{"formula": "orthorhombic MoN2V", "sg": "No. 25", "xc": "r²SCAN+rVV10", "D(E) averaged from about 0.2 eV below to about 0.2 eV above EF [states/eV per atom]": 0.479, "average vF [10⁵ m/s]": 3.915}
{"formula": "orthorhombic Au3Nb", "sg": "No. 59", "xc": "vdW-DF2", "D(E) averaged from about 0.2 eV below to about 0.2 eV above EF [states/eV per atom]": 0.514}